{"compound": "SrZn2PbTeSe3", "space_group": "Pm", "method": "GGA-PBEsol", "remark": "doubtful", "m_h* (harmonic average over directions) [m0]": 0.472}
{"compound": "tetragonal ordered Rb0.5K0.5CaP", "space_group": "P4mm, No. 99", "method": "TASK", "m_h* (harmonic average over directions) [m0]": 1.408}
{"compound": "Ca2CdI6", "space_group": "C2/m", "method": "LDA", "m_h* (harmonic average over directions) [m0]": 0.559, "G_H [GPa]": 8.79, "isotropic Young's modulus in the Voigt–Reuss–Hill (VRH) scheme [GPa]": 22.49, "ν_VRH": 0.279}
{"compound": "RbCsZnO2", "space_group": "I4mm", "method": "BLYP", "remark": "doubtful", "m_h* (harmonic average over directions) [m0]": 2.270}
{"compound": "Sr3Sc2O5Te", "space_group": "P4/mmm", "method": "GGA-PBEsol", "remark": "doubtful", "m_h* (harmonic average over directions) [m0]": 0.636}
{"compound": "CaZn3S4", "space_group": "Amm2", "method": "GGA-PBEsol", "remark": "doubtful", "m_h* (harmonic average over directions) [m0]": 0.516}
{"compound": "BeInAlTe4", "space_group": "I-4", "method": "r²SCAN", "m_h* (harmonic average over directions) [m0]": 0.318, "G_H [GPa]": 21.29, "isotropic Young's modulus in the Voigt–Reuss–Hill (VRH) scheme [GPa]": 53.31, "elastic stiffness c11 [GPa]": 53.42, "elastic stiffness c12 [GPa]": 23.90, "elastic stiffness c13 [GPa]": 27.96}
{"compound": "tetragonal Rb2TeCl4I2", "space_group": "I4/m, No. 87", "method": "r²SCAN", "m_h* (harmonic average over directions) [m0]": 1.410}
{"compound": "monoclinic ordered Mg0.4Cd0.4Hg0.2Se0.2Te0.8", "space_group": "Cm, No. 8", "method": "optPBE-vdW", "m_h* (harmonic average over directions) [m0]": 0.219, "excess enthalpy over a mechanical mixture of Imm2 Cd4HgSeTe4 and Imm2 Mg4HgSeTe4 [meV/atom]": 2.018}
{"compound": "monoclinic Na5InO4", "space_group": "C2/m, No. 12", "method": "HSE", "remark": "doubtful", "m_h* (harmonic average over directions) [m0]": 1.723}
{"compound": "Rb2TiCl2I4", "space_group": "C2/m", "method": "r²SCAN", "remark": "doubtful", "m_h* (harmonic average over directions) [m0]": 1.230}
{"compound": "Ga3Al2P3As2", "space_group": "R3m", "method": "MGGAC", "m_h* (harmonic average over directions) [m0]": 0.315}
{"compound": "monoclinic MgSnF6", "space_group": "C2/m, No. 12", "method": "WC", "remark": "doubtful", "m_h* (harmonic average over directions) [m0]": 3.672}
{"compound": "tetragonal Ba2ZrSnN4", "space_group": "I-4, No. 82", "method": "HLE17", "m_h* (harmonic average over directions) [m0]": 1.169}
{"compound": "orthorhombic PbGeSi2O8", "space_group": "Immm, No. 71", "method": "GGA-PBEsol", "m_h* (harmonic average over directions) [m0]": 1.418, "G_H [GPa]": 108.8, "isotropic Young's modulus in the Voigt–Reuss–Hill (VRH) scheme [GPa]": 281.0, "ν_VRH": 0.292, "longitudinal wave velocity of the polycrystalline aggregate [km/s]": 7.482}
{"compound": "tetragonal AgCd2AlS4", "space_group": "I-42m, No. 121", "method": "vdW-DF3-opt1", "remark": "doubtful", "m_h* (harmonic average over directions) [m0]": 0.653}
{"compound": "trigonal Cd6S5Te", "space_group": "P3m1, No. 156", "method": "r²SCAN", "remark": "doubtful: the gap is so narrow that the bands may be inverted", "m_h* (harmonic average over directions) [m0]": 0.305}
{"compound": "Ba2La2Ag2SeS5", "space_group": "Cm", "method": "LDA", "m_h* (harmonic average over directions) [m0]": 0.543}
{"compound": "Ag2GeSiS4", "space_group": "Fmm2", "method": "LDA", "m_h* (harmonic average over directions) [m0]": 0.616}
{"compound": "monoclinic Ba2AgAuO4", "space_group": "C2/m, No. 12", "method": "GGA-PBEsol", "m_h* (harmonic average over directions) [m0]": 1.304, "G_H [GPa]": 26.09, "isotropic Young's modulus in the Voigt–Reuss–Hill (VRH) scheme [GPa]": 70.66, "frequency of the highest optical mode at Γ in the computed cell [cm^-1]": 557.8, "ν_VRH": 0.354, "longitudinal wave velocity of the polycrystalline aggregate [km/s]": 3.888}
{"compound": "monoclinic ordered LiInS1.5Se0.5", "space_group": "C2, No. 5", "method": "r²SCAN+SOC", "m_h* (harmonic average over directions) [m0]": 0.607}
{"compound": "triclinic AgAlSiTe3Se", "space_group": "P1, No. 1", "method": "TASK", "remark": "doubtful", "m_h* (harmonic average over directions) [m0]": 1.214}
{"compound": "tetragonal ordered SrS0.25Se0.75", "space_group": "P4/mmm, No. 123", "method": "GLLB-SC", "m_h* (harmonic average over directions) [m0]": 0.580}
{"compound": "orthorhombic SrCdF4", "space_group": "Cmc2_1, No. 36", "method": "GGA-PBEsol", "remark": "doubtful", "m_h* (harmonic average over directions) [m0]": 3.576}
{"compound": "Na2CdZn3AlGaS8", "space_group": "P1", "method": "r²SCAN", "m_h* (harmonic average over directions) [m0]": 0.689, "G_H [GPa]": 20.60, "isotropic Young's modulus in the Voigt–Reuss–Hill (VRH) scheme [GPa]": 55.31, "ν_VRH": 0.343, "longitudinal wave velocity of the polycrystalline aggregate [km/s]": 5.078}
{"compound": "tetragonal Pb2ClF5", "space_group": "I4mm, No. 107", "method": "HSE", "m_h* (harmonic average over directions) [m0]": 0.765}
{"compound": "orthorhombic KNa2SbS2Se2", "space_group": "Fmm2, No. 42", "method": "r²SCAN", "m_h* (harmonic average over directions) [m0]": 1.220, "frequency of the highest optical mode at Γ in the computed cell [cm^-1]": 378.8}
{"compound": "Na2CdTiO4", "space_group": "I-4", "method": "GGA-PBEsol", "m_h* (harmonic average over directions) [m0]": 2.743, "G_H [GPa]": 21.18, "isotropic Young's modulus in the Voigt–Reuss–Hill (VRH) scheme [GPa]": 57.31, "elastic stiffness c11 [GPa]": 89.24, "elastic stiffness c12 [GPa]": 49.35, "elastic stiffness c13 [GPa]": 58.68}
{"compound": "monoclinic K4H4TeSSe2", "space_group": "Cm, No. 8", "method": "optPBE-vdW", "m_h* (harmonic average over directions) [m0]": 0.919}
{"compound": "monoclinic NaAuBaTe2", "space_group": "P2/c, No. 13", "method": "optPBE-vdW", "m_h* (harmonic average over directions) [m0]": 0.626, "G_H [GPa]": 7.77, "isotropic Young's modulus in the Voigt–Reuss–Hill (VRH) scheme [GPa]": 21.00, "frequency of the highest optical mode at Γ in the computed cell [cm^-1]": 180.0, "ν_VRH": 0.352, "longitudinal wave velocity of the polycrystalline aggregate [km/s]": 2.471}
{"compound": "monoclinic ordered In0.25Al0.75As0.5Sb0.5", "space_group": "Pm, No. 6", "method": "LDA", "m_h* (harmonic average over directions) [m0]": 0.176}
{"compound": "Mg2CdZn2Se5", "space_group": "I-4m2", "method": "OFR2", "m_h* (harmonic average over directions) [m0]": 0.414}